Calculated properties

HSE06 gives a lithium-on-aluminum substitution neighboring a carbon-on-nitrogen substitution in wurtzite aluminium nitride (charge -2, spin 1/2, about C3v symmetry, nucleus: N with 3 Al at 1.82 to 1.83 Å and 1 Li at 1.99 Å, 3.33 Å from the atom with the most spin, mean of 3 alike) an integrated p spin density inside the atomic PAW sphere of 0.012 electrons.
HSE06 predicts that copper in an interstitial position neighboring a lanthanum-on-hafnium substitution in monoclinic hafnium(IV) oxide in P2<sub>1</sub>/c (charge +1, spin 1/2, about C1 symmetry, nucleus: O with 1 Cu at 1.92 Å and 3 Hf at 2.13 to 2.21 Å, 1.92 Å from the atom with the most spin) has an integrated p spin density inside the atomic PAW sphere of 0.080 electrons.
HSE06 gives an oxygen interstitial neighboring a hafnium-on-silicon substitution in alpha-quartz silicon(IV) oxide in P3<sub>2</sub>21 (charge +2, spin 1, about C1 symmetry, nucleus: O with 2 Si at 1.61 to 1.62 Å, 2.57 Å from the atom with the most spin) an integrated p spin density inside the atomic PAW sphere of 0.012 electrons.
HSE06 predicts that a zinc-on-tin substitution neighboring a nitrogen-on-oxygen substitution in rutile tin(IV) oxide (charge -2, spin 1/2, about C2v symmetry, nucleus: N with 1 Zn at 2.06 Å and 2 Sn at 2.08 Å, part of the defect and with the most spin) has an integrated p spin density inside the atomic PAW sphere of 0.587 electrons.
HSE06 predicts that Al on Zr's site next to Ga on Hf's site in HfZrO4 in Pc (polar orthorhombic phase, Hf and Zr in alternate (001) planes, charge -1, spin 1/2, about C1 symmetry, nucleus: O with 1 Al at 1.98 Å, 1 Zr at 2.02 Å and 1 Hf at 2.10 Å, 2.52 Å from the atom with the most spin) (remark: this charge is never the stable one) has an integrated p spin density inside the atomic PAW sphere of 0.046 electrons.
HSE06 predicts that a vanadium-on-germanium substitution in rutile germanium(IV) oxide (charge 0, spin 1/2, about D2h symmetry, nucleus: O with 2 Ge at 1.87 to 1.90 Å and 1 V at 1.91 Å, 1.91 Å from the atom with the most spin, mean of 4 alike) has an integrated p spin density inside the atomic PAW sphere of -0.015 electrons.
HSE06 gives an yttrium-on-zirconium substitution neighboring a carbon-on-oxygen substitution in monoclinic zirconium(IV) oxide in P2<sub>1</sub>/c (charge +2, spin 1/2, on the O site with 3 Zr at a mean 2.09 Å, about C1 symmetry, nucleus: O with 4 Zr at 2.13 to 2.32 Å, 2.59 Å from the atom with the most spin) an integrated p spin density inside the atomic PAW sphere of 0.008 electrons.
HSE06 predicts that interstitial Ag in alpha-Al2O3 in R-3c (charge 0, spin 1/2, about C3 symmetry, nucleus: O with 4 Al at 1.80 to 2.00 Å, 4.42 Å from the atom with the most spin, mean of 3 alike) (remark: this charge is never the stable one) has an integrated p spin density inside the atomic PAW sphere of 0.002 electrons.
HSE06 predicts that a silicon-on-lanthanum substitution neighboring a nitrogen-on-oxygen substitution in A-type lanthanum sesquioxide (charge +3, spin 1/2, on the O site with 4 La at a mean 2.39 Å, about C1 symmetry, nucleus: N with 1 O at 1.36 Å, 1 Si at 1.82 Å and 2 La at 2.71 to 3.01 Å, part of the defect and with the most spin) has an integrated p spin density inside the atomic PAW sphere of 0.424 electrons.
HSE06 gives a zinc-on-titanium substitution in rutile titanium(IV) oxide in P4<sub>2</sub>/mnm (charge -1, spin 1/2, about Cs symmetry, nucleus: Ti with 6 O at 1.83 to 2.09 Å, 2.09 Å from the atom with the most spin) (remark: this charge is never the stable one) an integrated p spin density inside the atomic PAW sphere of -0.003 electrons and a d-orbital spin population in the atom's PAW sphere of -0.017 electrons.
HSE06 gives an oxygen-on-phosphorus substitution neighboring an oxygen-on-phosphorus substitution in zincblende indium monophosphide (charge +1, spin 1/2, about Cs symmetry, nucleus: O with 4 In at 2.27 to 2.43 Å, part of the defect, 2.43 Å from the atom with the most spin) (remark: this charge is never the stable one) an integrated p spin density inside the atomic PAW sphere of 0.046 electrons.
HSE06 predicts that a phosphorus-on-nitrogen substitution neighboring a cadmium-on-gallium substitution in alpha-gallium mononitride (charge 0, spin 1/2, about Cs symmetry, nucleus: N with 4 Ga at 1.94 to 1.96 Å, 3.17 Å from the atom with the most spin, mean of 2 alike) has an integrated p spin density inside the atomic PAW sphere of 0.034 electrons.
HSE06 predicts that hydrogen in an interstitial position neighboring a nitrogen antisite on the boron site in h-boron nitride in P6<sub>3</sub>/mmc (at the measured lattice, charge 0, spin 1/2, about Cs symmetry, nucleus: N with 2 N at 1.40 Å, part of the defect and with the most spin) has an integrated p spin density inside the atomic PAW sphere of 0.490 electrons.
HSE06 gives a rhodium-on-silicon substitution in beta-trisilicon tetranitride (charge -1, spin 1, about C1 symmetry, nucleus: N with 2 Si at 1.67 to 1.68 Å and 1 Rh at 1.91 Å, 1.91 Å from the atom with the most spin) an integrated p spin density inside the atomic PAW sphere of 0.108 electrons.
HSE06 gives hydrogen in an interstitial position neighboring a gallium-on-magnesium substitution in rocksalt magnesium monoxide (charge -1, spin 1/2, about C3v symmetry, nucleus: O with 6 Mg at 2.03 to 2.19 Å and 1 H at 2.09 Å, 3.7 Å from the atom with the most spin) (remark: this charge is never the stable one) an integrated p spin density inside the atomic PAW sphere of 0.018 electrons.
HSE06 gives a substitutional tin atom neighboring a substitutional oxygen atom in diamond (carbon) (charge -1, spin 1/2, about C1 symmetry, nucleus: O with 1 C at 1.30 Å and 1 Sn at 1.84 Å, part of the defect, 1.87 Å from the atom with the most spin) an integrated p spin density inside the atomic PAW sphere of 0.049 electrons.
HSE06 predicts that F on O's site next to Si on Hf's site in HfSiO4 in I41/amd (charge 0, spin 1/2, about C1 symmetry, nucleus: O with 1 Si at 1.60 Å and 1 Hf at 2.15 Å, 2.45 Å from the atom with the most spin) has an integrated p spin density inside the atomic PAW sphere of 0.039 electrons.
HSE06 gives an oxygen interstitial neighboring a zirconium-on-gallium substitution in β-gallium sesquioxide (charge 0, spin 1/2, on the Ga site with 6 O at a mean 2.00 Å, about C1 symmetry, nucleus: O with 1 Ga at 2.00 Å, 2 O at 2.05 to 2.19 Å and 1 Zr at 2.08 Å, part of the defect and with the most spin) (remark: this charge is never the stable one) an integrated p spin density inside the atomic PAW sphere of 0.564 electrons.
HSE06 predicts that an oxygen interstitial neighboring hydrogen in an interstitial position in cubic yttrium sesquioxide (charge 0, spin 1/2, about C1 symmetry, nucleus: O with 4 Y at 2.25 to 2.30 Å, 2.77 Å from the atom with the most spin) (remark: this charge is never the stable one) has an integrated p spin density inside the atomic PAW sphere of 0.028 electrons.